According to r2SCAN+rVV10//rev-vdW-DF2, the reaction SiHCl3* → SiCl3* + H* on Si-terminated hexagonal MoSi2(10-11) (remark: the same calculation in rev-vdW-DF2 missed its lab check; DFT didn't follow the whole path) has an activation barrier relative to the adsorbed reactant of 0.32 eV and a transition-state energy relative to the gas-phase reactant of -0.10 eV.
According to RPBE//rev-vdW-DF2, splitting of chemisorbed or physisorbed CH2NH into CH2* + NH* on aluminum-terminated θ-CuAl2(001) has an activation barrier relative to the adsorbed reactant of 1.45 eV and a transition-state energy relative to the gas-phase reactant of -0.44 eV.
According to optB88-vdW//rev-vdW-DF2, Ta(NH2)I4* dissociation to Ta(NH2)I3* + I* over ε-TaN(10-11) with N termination (remark: the same calculation in rev-vdW-DF2 missed its lab check; the barrier may be far too high, as the path may not begin at the reactant's lowest pose) has an activation barrier relative to the adsorbed reactant of 0.67 eV.
At the RPBE//rev-vdW-DF2 level, Mo(HI)(NH)* dissociation to Mo(NH)* + HI* on β-Mo2N(001) (Mo/N termination) shows an activation barrier relative to the adsorbed reactant of 0.32 eV.
At the optB88-vdW//rev-vdW-DF2 level, the reaction cyclo[CH(SiCl)CHCHCHCH]* → cyclo[CH(Si)CHCHCHCH]* + Cl* on Si/Ti-terminated C54-TiSi2(131) (axes a < b < c) (remark: the same calculation in rev-vdW-DF2 missed its lab check; the barrier may be too low, as DFT didn't follow the whole path) shows an activation barrier relative to the adsorbed reactant of 0.39 eV.
At the optB88-vdW//rev-vdW-DF2 level, the reaction Rh(cod)(Cp)* → Rh(cyclo[CCHCHCHCH])(cod)* + H* on Rh(111) (cod: 1,5-cyclooctadiene) (remark: the same calculation in rev-vdW-DF2 missed its lab check) shows an activation barrier relative to the adsorbed reactant of 0.46 eV and a transition-state energy relative to the gas-phase reactant of -1.05 eV.
At the rev-vdW-DF2 level, the reaction Al(C2H5)(acac)* → Al(acac)* + C2H5* on Al/Ni-terminated NiAl(110) (acac: acetylacetonate) (remark: this method missed its lab check) shows an activation barrier relative to the adsorbed reactant of 0.83 eV.
According to optB88-vdW//rev-vdW-DF2, the reaction CCCCC* → CCC* + C2* on Ir(111) (remark: the same calculation in rev-vdW-DF2 missed its lab check) has an activation barrier relative to the adsorbed reactant of 1.83 eV.
At the optB88-vdW//rev-vdW-DF2 level, the decomposition of surface-bound SiCl3N(CH3)2 to surface-bound N(CH3)2 and SiCl3 on silicon-terminated CoSi2(111) (remark: the same calculation in rev-vdW-DF2 missed its lab check; only an estimate, as no saddle converged) shows an activation barrier relative to the adsorbed reactant of 1.25 eV and a transition-state energy relative to the gas-phase reactant of 0.47 eV.
According to optB88-vdW//rev-vdW-DF2, bond scission in adsorbed NH2N yielding NH2* + N* on the Hf/N termination of HfN(100) (remark: the same calculation in rev-vdW-DF2 missed its lab check; the program warned about an electronic state) has an activation barrier relative to the adsorbed reactant of 0.70 eV.
According to rev-vdW-DF2, the dissociation of adsorbed CH3C(O)2CHC(CH)O into adsorbed CH3C(O)2CHC(C)O and H on Mo(110) (remark: this method missed its lab check) has an activation barrier relative to the adsorbed reactant of 0.86 eV.
According to RPBE//rev-vdW-DF2, the elementary step H2O2* → 2OH* on the Cu(111) surface has an activation barrier relative to the adsorbed reactant of 0.20 eV and a transition-state energy relative to the gas-phase reactant of 0.27 eV.